Computed values

LDA predicts that neutral scandium on the aluminum site (ScAl) in orthorhombic ordered Sc$_{0.75}$Al$_{0.25}$N in #47 (32-atom supercell under +0.75% (100) biaxial strain ({110} of the parent cubic lattice), pure-element chemical potentials) (remark: doubtful: it includes the strain energy of another functional's geometry) has a formation enthalpy of -2.1 eV.
PBE+D3(BJ) predicts that a neutral Te-on-S antisite in Mo2SSeTe2 in P3m1 (24-atom cell, from the pure elements) has a formation enthalpy of 1.1 eV.
MACE-MPA-0 (machine-learned potential) predicts that a neutral W vacancy (site 2 of 7) in TaW7N8 in Pm (32-atom cell, from the pure elements) has a formation enthalpy of -0.4 eV.
LDA gives a neutral vacant zinc site (VZn) in trigonal ordered Mg$_{0.5}$Zn$_{0.5}$O in #156 ((0001) biaxial strain ε = +1.5%, 36-atom cell, relative to the pure elements) a formation enthalpy of 6.1 eV.
PBEsol predicts that a neutral carbon vacancy (site 8 of 10) in monoclinic GaVC2 in Cm (40-atom supercell, referenced to the pure elements) has a formation enthalpy of -0.1 eV.
PBE gives a neutral vacant oxygen site (VO) in sapphire (Al$_{2}$O$_{3}$) (supercell size: 40 atoms, chemical potential limit: O-rich) a formation enthalpy of 6.7 eV.
r2SCAN gives a neutral vacant cesium site (VCs) in tetragonal SnCs$_{2}$BrI$_{5}$ in #107 (supercell size: 36 atoms, reference: pure elements) a formation enthalpy of 4.8 eV.
PBE gives the neutral gallium self-interstitial (Ga$_{i}$) in monoclinic Ga$_{2}$S$_{2}$Se in #9 (supercell size: 30 atoms, reference: pure elements) (remark: doubtful: it includes the strain energy of another functional's geometry) a formation enthalpy of 2.2 eV.
PET-MAD-S 1.6 (machine-learned potential) predicts that a neutral Li vacancy in LiMg2Ga in Fm-3m (32-atom cell, from the pure elements) has a formation enthalpy of 0.0 eV.
PBE gives a neutral selenium-on-tellurium antisite in monoclinic Ge3SSeTe in Cm (24-atom supercell, referenced to the pure elements) (remark: doubtful: it includes the strain energy of another functional's geometry) a formation enthalpy of -0.6 eV.
PET-OMAD-S (machine-learned potential) predicts that a neutral vacant carbon site (VC) (3-fold site) in hexagonal TaSiC$_{2}$ in #186 (supercell size: 32 atoms, reference: pure elements) has a formation enthalpy of 1.3 eV.
revPBE predicts that the neutral copper interstitial (Cu$_{i}$) in orthorhombic ordered AlP$_{0.75}$As$_{0.25}$ in #38 (supercell size: 32 atoms, reference: pure elements) (remark: doubtful: it includes the strain energy of another functional's geometry) has a formation enthalpy of 1.9 eV.
MACE-MPA-0 (machine-learned potential) gives a neutral vacant silicon site (VSi) (site 3 of 4) in monoclinic ordered Ge$_{0.3}$Si$_{0.7}$ in #5 (supercell size: 40 atoms, chemical potential limit: Ge-rich) a formation enthalpy of 2.4 eV.
LAK gives a neutral Cu interstitial in MgPbSeTe in R3m (28-atom cell, from the pure elements) (remark: doubtful: it includes the strain energy of another functional's geometry) a formation enthalpy of 1.6 eV.
PET-OMat-S (machine-learned potential) gives a neutral vacant tantalum site (VTa) in orthorhombic ordered Ta$_{0.25}$Nb$_{0.75}$N in #25 (supercell size: 32 atoms, reference: pure elements) a formation enthalpy of 1.5 eV.
PET-OMAD-S (machine-learned potential) predicts that neutral titanium on the lithium site (TiLi) in cubic Ti$_{2}$LiS$_{4}$ in #227 (supercell size: 28 atoms, reference: pure elements) has a formation enthalpy of 0.9 eV.